Ta(HBr)(NH2)Br2* → Ta(NH2)Br2* + HBr* on the N-terminated ε-TaN(10-11) surface
functional: RPBE//rev-vdW-DF2
remark: only an estimate, as no saddle converged; the top lies below the separated reactants or products
activation barrier from the adsorbed reactant: -0.22 eV

gaseous RuBr2(CO)4⁻, doublet, in loosely held pieces, anion of: dibromotetracarbonylruthenium
functional: ωB97X-D3(BJ)
Hirshfeld charge on the Ru atom: 0.22 e
Hirshfeld charge on each Br atom: -0.40 e
Hirshfeld spin population on the Ru atom: 0.62
Hirshfeld spin population on each Br atom: 0.04

N on O's site in amorphous Ga-Zn oxide (Ga:Zn = 1:5), at an O site originally bonded to Ga at 1.82 Å, Zn at 1.94 Å, Zn at 2.07 Å, Zn at 2.11 Å, Fermi level at the conduction band minimum, against ½N2 and ½O2
functional: r2SCAN meta-GGA
remark: a learned potential made the glass; not checked against measurements, and a related check on crystals missed; one site in one model; includes a lasting rearrangement of the glass
formation energy (charge +1): 5.25 eV
formation energy (charge -1): 3.94 eV

borophosphosilicate glass with three B and two P to 14 Si (modelled as Si28B6P4O75), one NH3 molecule, at one cell's bottleneck, in a ring of 8 Si, 1 B, 2 P and 11 O atoms, centred 2.25 Å from the nearest atom of the undisturbed glass, closest contact H to O 2.10 Å
functional: transition-state theory on r2SCAN+rVV10
remark: not checked against measurements; the glass is a bond-switching model; the barrier is only a lower bound for its path; a lower path may be missing; uncertain by an order of magnitude or more; a real film may be far more permeable
log10 of the permeability in mol/(m s Pa) (that cell's, dilute gas, 200 °C): -16.4
log10 of the permeability in mol/(m s Pa) (that cell's, dilute gas, 400 °C): -15.8
log10 of the permeability in mol/(m s Pa) (that cell's, dilute gas, 900 °C): -15.0

m-ZrO2(-111) hydroxylated with 4.5 bridging OH nm⁻², reaction O-H* + RuCp2 → O-Ru(C5H5)* + CpH (RuCp2 = bis(cyclopentadienyl)ruthenium), supercell area of 1.33 nm²
functional: optB88-vdW//r2SCAN+rVV10
remark: not checked against measurements
reaction energy (from the separated reactants to the adsorbed products): 0.24 eV
reaction energy (from the separated reactants to the separated products): 1.77 eV
reaction energy (from the separated reactants to the separated products, with the surface annealed): 0.72 eV
desorption energy of the gaseous product: 1.53 eV

α-quartz SiO2(0001) with a surface F density of 9.7 nm⁻², etch step (*O)SiF3 + HF(g) + HF(g) → *OH + HF(g) + SiF4(g) (HF breaking the last Si-O back bond, with a second HF as the proton's relay; once the site has reacted with 1 HF), in-plane cell area of 1.44 nm²
functional: HSE06-D3(BJ)//r2SCAN+rVV10
remark: one edge is a state of the slab's back
theoretical gap of the thin slab with its surface states (before the step): 7.74 eV
highest occupied level of the slab (before the step, relative to vacuum): -10.19 eV
lowest unoccupied level of the slab (before the step, relative to vacuum): -2.46 eV
theoretical gap of the thin slab with its surface states (after the step, with any gaseous product gone): 7.66 eV
highest occupied level of the slab (after the step, with any gaseous product gone, relative to vacuum): -9.95 eV
lowest unoccupied level of the slab (after the step, with any gaseous product gone, relative to vacuum): -2.30 eV

PtSi (space group Pnma), interstitial H
functional: PBEsol + defect scattering theory
remark: not checked against measurements; the crystal distorts easily, so it may depend on the cell; may depend on the cell's size; may not be converged with the cell's size
residual resistivity in the dilute limit (averaged over directions): 18.4 μΩ cm per at.%
residual resistivity in the dilute limit (along a): 12.5 μΩ cm per at.%
residual resistivity in the dilute limit (along b): 18.0 μΩ cm per at.%
residual resistivity in the dilute limit (along c): 24.7 μΩ cm per at.%

wurtzite gallium mononitride (space group P6_3mc, no. 186), manganese replacing gallium, charge -1, spin 5/2, about C3v symmetry, nucleus: Ga with 4 N at 1.90 to 1.96 Å, 3.19 Å from the atom with the most spin, mean of 6 alike
functional: r2SCAN on HSE06 geometries
remark: the isotropic part lacks core polarization; in a test radical the isotropic part was over 25% off the all-electron value
isotropic ⁶⁹Ga hyperfine coupling a: 10.3 MHz
axial ⁶⁹Ga hyperfine coupling b (A∥ = a + 2b): 0.53 MHz

the reaction SiCl3OCH(CH3)2* → SiCl2OCH(CH3)2* + Cl* on Si-terminated C49-TiSi2(021) (axes a < c < b)
functional: RPBE//rev-vdW-DF2
remark: the saddle is mainly another motion than the bond's breaking
energy of the transition state relative to the gas-phase reactant: 1.37 eV

H-transfer step from adsorbed CH3CHCH2 to the W(110) surface, CH3CHCH2* → CH3CHCH* + H*
functional: r2SCAN+rVV10//rev-vdW-DF2
remark: not checked against measurements
reaction energy (each species adsorbed separately): -0.78 eV

NH2- and NH-covered beta-phase Si3N4(10-10) (4.5 and 4.5 per nm², respectively), Cl atom (in Cl3Hf; bonded to Hf; accepting an H bond from N; one of 2 alike) of the adsorbed product of the step N-H* + HfCl4 → N-HfCl3* + HCl, surface coverage 0.76 nm⁻²
functional: PBEsol ΔSCF on r2SCAN+rVV10 geometries
remark: its lab check passed, but had no case like this; the product may have lower forms
core-level Cl 2p3/2 binding energy (from the vacuum level of the adsorbate-free surface, calibrated to one measured line): 203.01 eV

amorphous oxide with a metal composition of In:Ga:Zn = 1:2:1, O atom (bonded to 1 In and 2 Zn; 3.10 Å from the defect) at an O vacancy (charge 0; the missing O was bonded to 2 Ga and 1 Zn; nearest metals Zn at 1.6 Å, Ga at 1.6 Å, Ga at 1.6 Å, Ga at 3.1 Å and Ga at 3.3 Å)
functional: r2SCAN meta-GGA
remark: such values missed their lab check; a learned potential made the glass
quadrupole coupling C_Q of ¹⁷O: 5.70 MHz
field-gradient asymmetry η: 0.42

P21/c HfO2 with 6.25% of the cations replaced by Fe, charge-balanced by O vacancies at 1.56% site concentration, zero external stress, random alloy modelled by one Hf30Fe2O63 SQS
functional: DFT-LDA
remark: not checked against measurements
energy relative to the polar Pca21 phase: -53.0 meV per formula unit

Si0.5Ge0.5(100)-(2×1), with one Cl on each dimer atom, etch step (*Ge)(*Si)SiCl2 + Cl2(g) → (*Si)SiCl3 + *GeCl (Cl2 breaking the Si-Ge back bond; once the site has reacted with 1 Cl2), 1.22 nm² cell
functional: r2SCAN+rVV10
remark: not checked against measurements; includes the strain of a crowded layer; one random arrangement of the alloy; other bonds change too
reaction energy (from the separated reactants to the product, at the best site found): -2.27 eV

first transition state in the aqueous cleavage of the Si-O bond of Si(CH3)3-OSi(OH)3 (a cluster model of a silylated oxide or low-k film) by acetic acid, 3 further explicit waters, etchant at 1 mol/L, associative path; at this point: Si-O forms and 2 H transfers
functional: ωB97M-V/SMD//B3LYP-D4
Si-O Wiberg bond order (bond to the leaving group): 0.49
intrinsic atomic orbital charge on the central Si: 1.49 e
intrinsic atomic orbital charge on the leaving O: -1.00 e
Si-O Wiberg bond order (forming bond): 0.23

cubic BN (boron nitride) (space group F-43m, no. 216), coherent (111) twin boundary, rotation twin, in-plane biaxial strain of −2%
functional: HSE06 on r2SCAN geometries
remark: not checked against measurements
fault energy: 66.6 mJ/m²

a free-standing (-101) film of 16 cation layers cut from monoclinic (P21/c) Hf0.5Zr0.5O2, Hf and Zr in alternate planes, bare
functional: r2SCAN on r2SCAN+rVV10 geometries
remark: not checked against measurements
surface energy (mean of both faces): 1.52 J/m²
energy relative to the bulk monoclinic (P21/c) phase: 208.0 meV per cation
magnitude of the difference between its faces' vacuum levels: 0.00 eV

gaseous BeF, name: beryllium monofluoride
functional: binary-encounter-Bethe (BEB) theory on Hartree-Fock orbitals with an ωB97M-V threshold
remark: not checked against measurements
peak total electron-impact ionization cross section: 2.82 Å²
electron energy at the peak of the ionization cross section: 80 eV

wurtzite AlN (space group P63mc), Ag on Al's site, charge -2, no free-carrier scattering, 1e20 defects/cm³
functional: r2SCAN + T-matrix and Boltzmann transport
remark: this method missed its lab check on dopants that give free carriers; the defect's scattering is probably a little low
mean phonon-defect scattering rate from the force-constant change alone (2 THz): 0.53 ns⁻¹
mean phonon-defect scattering rate from the force-constant change alone (3 THz): 3.7 ns⁻¹
mean phonon-defect scattering rate from the force-constant change alone (4 THz): 51 ns⁻¹
mean phonon-defect scattering rate from the force-constant change alone (6 THz): 100 ns⁻¹
mean phonon-defect scattering rate from the force-constant change alone (8 THz): 140 ns⁻¹
mean phonon-defect scattering rate from the force-constant change alone (12 THz): 140 ns⁻¹

O vacancy near the interface of a-HfO2 on ML WSe2, distance from interface 1 into the amorphous HfO2: 2.0 Å
functional: HSE06+D3(BJ)
remark: one site in one model; shallow levels aren't counted; the defect moves or rebonds away from this site; includes a wider rearrangement of the stack; a lower structure may be missing
stable charge across the gap of monolayer WSe2: 2 e

cubic Ni3Si (trinickel silicide) (space group Pm-3m, no. 221), (001) single crystal, transport along [100], fully diffuse surface scattering (p = 0)
functional: r2SCAN + a Boltzmann size-effect model
remark: not checked against measurements; its bulk resistivity comes from a calculation that missed its lab check
thin-film resistivity at 295 K (5 nm thick): 52.0 μΩ cm
thin-film resistivity at 295 K (10 nm thick): 44.4 μΩ cm
thin-film resistivity at 295 K (20 nm thick): 40.0 μΩ cm

monolayer GeSe in the SnS structure, at +4% strain along the armchair axis with the other axis held, uniform polarization reversal at fixed lattice, at the transition state
functional: r2SCAN+rVV10
remark: not checked against measurements
shortest Ge-Se distance (Ge with 5 neighbors): 2.46 Å
longest Ge-Se distance (Ge with 5 neighbors): 3.54 Å

SiH3(NMe2) adsorbed on bare bixbyite In2O3(111), molecular adsorption, coverage 0.56 nm⁻²
functional: r2SCAN+rVV10
remark: partly dissociated, with a bond stretched by over 18%; at best metastable, as a reacted form is lower in r2SCAN+rVV10
shortest bond from adsorbate N to surface In: 2.30 Å
shortest bond from adsorbate H to surface In: 1.88 Å
shortest bond from adsorbate Si to surface O: 1.72 Å
largest change in Si-H bond length on adsorption: 0.292 Å
largest change in Si-N bond length on adsorption: 0.160 Å
largest change in C-N bond length on adsorption: 0.018 Å

bare Co(0001), ordered monolayer of the carboxylic acid C13H26O2 (R-COOH → RCOO* + ½ H2, R = dodecyl), 3.81 molecules per nm², 1 per cell
functional: optB88-vdW on rev-vdW-DF2 geometries
remark: this kind of calculation missed its lab check; such changes were mostly too negative; noisy by about 0.05 eV
change in work function on coating: -1.37 eV